DFT results

1. 3C-SiC (F-43m) containing 3.0×10²¹ cm⁻³ of substitutional Cd_Si (6.25% of the Si sublattice), ordered array of charge-neutral dopants, undoped r2SCAN cell parameters, dopant point group -43m: r2SCAN meta-GGA (remark: not checked against measurements) mean bond distance between the cadmium atom and its first neighbours 2.154 angstrom, Cd off-centering distance 0.00 angstrom, magnetic moment per dopant atom 2 μ_B, average first-nearest-neighbor (1NN) distance at the host site prior to substitution 1.887 angstrom